Calculated properties

Task: estimate the GGA-PBEsol result for In incorporated on the Ir sublattice in tetragonal NiCo5Ir (No. 107) (1 in 5) (remark: doubtful).
Answer: net spin magnetisation per cell 43.31 μB

Task: estimate the PET-MAD-S 1.6+D3(BJ) (machine-learned potential) result for a neutral vacancy on the Ag sublattice (site 1 of 2) in tetragonal GaAg2ScS4 (No. 82) (32-atom cell, from the pure elements).
Answer: formation energy E_f 1.05 eV

Task: estimate the HSE result for neutral Cl on the Br site (site 2 of 3) in monoclinic OsClBr3 (No. 9) (30-atom cell, from the pure elements) (remark: doubtful: it includes the strain energy of another functional's geometry).
Answer: formation energy E_f -0.28 eV

Q: What does HSE give for the (100) surface plane of tetragonal FeNb2 (No. 139) (4.7 Å film)?
A: The electron work function is 3.80 eV.

Q: What does vdW-DF3-opt2 give for the (0001) surface plane of hexagonal Cu3Rh3Ir (No. 176) (10.8 Å film)?
A: The DOS near EF (about ±0.2 eV) is 1.165 states/eV per atom.

Task: estimate the r²SCAN result for cubic Mo2NbTi (No. 225).
Answer: formation energy -0.08 eV atom⁻¹

Q: What does r²SCAN give for Ta incorporated on the Zr sublattice (site 2 of 3) in trigonal Zr3Hf5C8 (No. 156) (1 in 9)?
A: The lattice parameter a is 3.322 Å, the unit cell dimension c is 21.05 Å, the avg. dopant–NN distance (6 neighbors) is 2.273 Å and the volume change per atom is -0.716 %.

Q: What does r²SCAN+D3(BJ) give for a neutral As vacancy (6-fold site) in CaPd6As4 (P-6m2) (33-atom cell, from the pure elements) (remark: doubtful: it includes the strain energy of another functional's geometry)?
A: The formation energy E_f is 1.60 eV.